DFT results

Mg2Ti3VS8 (Cm)
functional: r²SCAN
elastic constant C44: 24.1 GPa
elastic constant C55: 24.1 GPa
elastic constant C66: 34.4 GPa
elastic constant C15: -11.1 GPa
elastic constant C25: 9.1 GPa
elastic constant C35: -1.8 GPa

CuFeCr2O7 (P1)
functional: r2SCAN+U
elastic constant C45: -0.7 GPa
elastic constant C46: 3.1 GPa
elastic constant C56: -0.8 GPa

BiAsO3 (P2_1/c)
functional: r2SCAN+rVV10
elastic constant C44: 20.6 GPa
elastic constant C55: 34.3 GPa
elastic constant C66: 35.7 GPa
elastic constant C15: -14.7 GPa
elastic constant C25: -5.3 GPa
elastic constant C35: -13.8 GPa

VNiGe (Pnma)
functional: r²SCAN
elastic constant C44: 96.2 GPa
elastic constant C55: 84.3 GPa
elastic constant C66: 112 GPa

A-type holmium(III) oxide
functional: r²SCAN
elastic constant C11: 279 GPa
elastic constant C12: 158 GPa
elastic constant C13: 108 GPa
elastic constant C33: 193 GPa
elastic constant C44: 92.5 GPa
elastic constant C14: 55.2 GPa

SrLaFeSnO6 (Pc)
functional: r2SCAN+U
elastic constant C44: 95.5 GPa
elastic constant C55: 88.4 GPa
elastic constant C66: 72.0 GPa
elastic constant C15: 1.4 GPa
elastic constant C25: 2.6 GPa
elastic constant C35: -4.3 GPa

Y2Ag3ZnAl4 (P-4m2)
functional: r²SCAN
elastic constant C11: 140 GPa
elastic constant C12: 52.7 GPa
elastic constant C13: 74.4 GPa
elastic constant C33: 126 GPa
elastic constant C44: 41.9 GPa
elastic constant C66: 39.0 GPa

Au2BiSb (Pmmn)
functional: r2SCAN+rVV10
elastic constant C44: 21.9 GPa
elastic constant C55: 13.2 GPa
elastic constant C66: 22.4 GPa

LaYMg6 (R-3m)
functional: r²SCAN
elastic constant C11: 88.6 GPa
elastic constant C12: 20.3 GPa
elastic constant C13: 13.6 GPa
elastic constant C33: 90.2 GPa
elastic constant C44: 24.5 GPa
elastic constant C14: -11.9 GPa

Mg6Rh5Cu (Immm)
functional: r²SCAN
elastic constant C44: 78.6 GPa
elastic constant C55: 44.1 GPa
elastic constant C66: 78.0 GPa

Ba9Ca3La4Fe8O30 (P1)
functional: r2SCAN+U
elastic constant C44: 55.7 GPa
elastic constant C55: 43.1 GPa
elastic constant C66: 42.6 GPa
elastic constant C14: -0.1 GPa
elastic constant C15: 0.0 GPa
elastic constant C16: -3.2 GPa

PtN2Se2 (C2/m)
functional: r2SCAN+rVV10
elastic constant C11: 92.4 GPa
elastic constant C12: 28.1 GPa
elastic constant C13: 5.6 GPa
elastic constant C22: 90.8 GPa
elastic constant C23: 6.1 GPa
elastic constant C33: 14.1 GPa